DFT results

Formula, Space group, Theory, K0 [GPa]
Ir2Cu2Ag, "C2/m, No. 12", PET-OMat-S (machine-learned potential), 178